Compound  System  Functional  Remark  Smallest bond length d(C–O) [Å]  Maximum bond distance r_max(C–O) [Å]  C–C bond length [Å]  Vertical position with respect to the top non-H surface atom prior to adsorption [Å]
Ge(100)-p(2×2) (clean, buckled dimers)  C atom (bonded to 2 O and C) of intact adsorbed EtCOOH, areal coverage of 0.78 per square nanometer  r2SCAN+rVV10  -  1.24  1.30  1.49  2.2
amorphous HfO2 surface with F at an areal density of 6.7 atoms/nm²  C atom (bonded to 2 O and C) of intact adsorbed acetic acid, areal coverage of 0.84 per square nanometer  r2SCAN+rVV10  one small patch, and a learned potential made the glass; the surface is metastable, as it has a lower form; at best metastable, as a reacted form is lower; a bond of the surface opens  1.24  1.30  1.48  0.4